Computed values

Task: estimate the PBEsol result for tetragonal ordered ZrTiGe0.5Si0.5 (P4mm, tetragonal) (biaxially strained by +1% in the (001) plane) (remark: without LO-TO splitting).
Answer: top zone-centre optical mode 344 1/cm